Calculated properties

Formula, System, Method, Remark, Work function [eV]
Ag3ZnIn8, "(111) film, about 11 Å thick, with Ga for the outermost In", PBEsol, doubtful, 4.16